DFT results

According to a fit to the RPA's screening (on r2SCAN's bands), CaCdAlSiAs (space group P3m1, No. 156) has a reciprocal screening length of 1.21 Å⁻¹. At the r2SCAN meta-GGA level, the (001) surface of WPt2 (space group Cmcm) shows an E_surf of 2.12 J/m².